[r2SCAN+rVV10] Cs1 Ge1 Te3 Yb1 (Cmcm): ⟨V_Bader⟩(Cs) = 39.7 Å^3, ⟨V_Bader⟩(Yb) = 18.2 Å^3, ⟨V_Bader⟩(Ge) = 21.6 Å^3, ⟨V_Bader⟩(Te) = 48.8 Å^3
[r2SCAN+rVV10] Br1 Cu1 Te2 (P21/c): ⟨V_Bader⟩(Cu) = 15.5 Å^3, ⟨V_Bader⟩(Te) = 33.9 Å^3, ⟨V_Bader⟩(Br) = 32.0 Å^3
[r²SCAN] Mg2Pd3Au2 (C2/m): C46 = -0.1 GPa
[r²SCAN] SrYGa (Cmcm): magnetic moment per atom = 0.00 μ_B/atom
[r2SCAN+U] cubic LaMnO3: O 2p orbital occupancy per atom = 5.0, occupied O 2p band centre relative to EF = -4.89 eV
[r²SCAN] Al2 Fe5 Ga1 (I4/mmm): Drude plasma energy ħΩ_p = 4.78 eV, square root of the mean-square Fermi velocity = 3.96 ×10⁵ m/s, interconnect figure of merit ρλ = 11.3 ×10⁻¹⁶ Ω m², smallest principal plasma frequency = 4.57 eV, maximum plasma energy ħω_p = 4.88 eV, figure of merit ρλ along the optimal transport axis = 11.1 ×10⁻¹⁶ Ω m²
[r2SCAN+U] Cr1 O6 Pb1 Sb1 (P-31c): Sb 5s orbital occupancy per atom = 0.7, VBM-referenced center of mass of the occupied Sb 5s partial DOS = -8.56 eV, Sb 5p orbital occupancy per atom = 1.0, VBM-referenced center of mass of the occupied Sb 5p partial DOS = -5.30 eV, O 2p orbital occupancy per atom = 5.0, VBM-referenced center of mass of the occupied O 2p partial DOS = -3.28 eV
[r²SCAN] Pd7ZnSb2 (I4/mmm): resistivity × MFP, worst axis = 17.0 ×10⁻¹⁶ Ω m²